{"compound": "Pa2ClF8", "space_group": "C2/m", "method": "DFT-r2SCAN", "states at Fermi level with spin-orbit coupling [per eV per atom]": 0.53}
{"compound": "La2Rh4AgSb3", "space_group": "P-4m2", "method": "DFT-r2SCAN", "mean Bader charge (La) [e]": 1.61, "mean Bader charge (Rh) [e]": -0.75, "mean Bader charge (Ag) [e]": -0.17, "mean Bader charge (Sb) [e]": -0.01}
{"compound": "RbRh(PO4)2", "space_group": "C2/m", "method": "DFT-HSE06", "calculated least direct gap [eV]": 1.09}
{"compound": "Y8C3Se4S", "space_group": "R-3m", "method": "DFT-r2SCAN", "remark": "metallic, and in good metals electrons carry most of the heat", "bulk over shear modulus": 1.42, "longitudinal sound speed [km/s]": 5.92, "transverse sound speed [km/s]": 3.56, "mean sound speed [km/s]": 3.94, "Debye temperature [K]": 427, "minimum lattice thermal conductivity [W/(m K)]": 0.96}